DFT results

Task: estimate the rev-vdW-DF2 result for a 4-atom Sb cluster on bare wurtzite ZnO(10-10) (lowest form found, unreacted with the surface) (remark: the same calculation in r2SCAN+rVV10 missed its lab check; the flat form isn't level).
Answer: per-atom dissociation energy of the supported cluster into isolated adatoms 0.96 eV, reaction energy for cluster(N) → cluster(N−1) + isolated adatom, all adsorbed 1.34 eV, per-atom atomisation energy of the adsorbed cluster into gas-phase atoms, leaving the clean slab 2.88 eV and fragmentation energy into adsorbed clusters of 2 and 2 atoms 0.56 eV